{"formula": "Sr2CaCl6", "sg": "#12", "xc": "DFT-PBEsol", "volume [Å³ per atom]": 27.2}
{"formula": "P2SeS2O2", "sg": "#15", "xc": "rev-vdW-DF2", "volume [Å³ per atom]": 19.6}